{"compound": "SiC (silicon carbide)", "space_group": "P63mc", "system": "interstitial oxygen at the basal 30° Shockley partial with an carbon core, 4H polytype, Burgers vector 1/3⟨1-100⟩, line along ⟨11-20⟩, glide plane (0001), core structure: glide set, with its core atoms paired along the line, one defect per 12.3 Å of line", "method": "dielectric-dependent r²SCAN hybrid on r²SCAN geometries", "remark": "the same calculation in r2SCAN missed its lab check in Si; the core shifts or is rebuilt, so it depends on the defects' spacing", "defect–dislocation interaction energy at defect charge q = 0, with attraction counted as positive [eV]": 2.68}